Simulation summary

According to r2SCAN meta-GGA, Ge solute at the Σ9(114)[1-10] STGB in bcc Mo (X_Mo substitutional at the GB, distance to GB plane 1.5 Å, one X atom per 0.84 nm²) (remark: this method missed its lab check) has a segregation energy from a substitutional site in bulk Mo (negative if bound) of -0.65 eV.
At the r2SCAN meta-GGA level, Re at the coincidence interface of Mo(001) with TiN(001) (substituting on the most open Mo site, one solute atom per 0.79 nm², matched at 8:9 surface cells, rotated by 45°, TiN strained by -0.7% and -0.7%) (remark: not checked against measurements; an idealized interface, with no sites tried inside the TiN) shows a segregation energy from a substitutional site in bulk Mo (negative if bound) of 0.51 eV.